DFT results

SiOCH, modeled as methylated amorphous SiO2 with 2.8 Si-CH3 and 1.4 OH per nm², reaction [C4H9O3P]H* + MoCl5 → [C4H9O3P]MoCl4* + HCl at a full inhibitor layer of butylphosphonic acid (bound by BuPO3H2 + OH* → PC4H10O3* + H2O; 0.7 per nm²), 10 Pa gas pressure, 1.45 nm² cell by transition-state theory on rev-vdW-DF2//r2SCAN+rVV10 (remark: not checked against measurements; one patch of a glass that a learned potential made; the slab may have a lower form; with estimated vibrations) → Arrhenius activation energy referenced to the adsorbed state at 400 °C 0.83 eV, decadic logarithm of the rate coefficient in s⁻¹ for reaction out of the adsorbed state at 400 °C 7.0, log10 of the reaction probability at 400 °C -1.7